DFT results

[DFT (LDA)] cubic MgTlInZnF6 (space group #216): V/N = 13.2 Å^3/atom
[r2SCAN+SOC] orthorhombic GaInNAs (space group #31), -2% biaxial strain in the (001) plane: V/N = 18.4 Å^3/atom
[DFT-PBEsol] trigonal HfTi3C2As2 (space group #156) (remark: without LO-TO splitting): highest phonon wavenumber at q = 0 (without LO–TO splitting) = 595 cm^-1
[PET-OMat-S (machine-learned potential)] rhombohedral MgZnSe2 (space group #160): V/N = 25.3 Å^3/atom
[DFT-r2SCAN] tetragonal TiSiO4 (titanium orthosilicate) (space group #82) (remark: doubtful): electron effective mass m* = 3.88 m0
[DFT-r2SCAN] orthorhombic La2Cu4Zn3Hg (space group #21): formation energy = -0.23 eV atom⁻¹
[RPA@r2SCAN] orthorhombic Ta4Nb2Mo (space group #65): excess enthalpy over a mechanical mixture of P6/mmm Ta4Nb3 and P6/mmm Ta4Mo3 = -0.136 meV/atom
[r2SCAN+D3(BJ)] rhombohedral Cu2TeCl6 (space group #148): a = 6.425 Å, c-axis length = 17.91 Å, calculated density = 3.637 g/cm^3, mean NN distance = 2.252 Å